{"compound": "ordered In0.625Ga0.375Se0.875S0.125", "space_group": "P3m1, trigonal", "system": "at 1.5 gigapascals", "method": "HSE06+D3", "volume [Å³/atom]": 26.2}
{"compound": "Au4InSn2Sb", "space_group": "Pmm2", "method": "r²SCAN+rVV10", "energy of formation [eV/atom]": -0.10}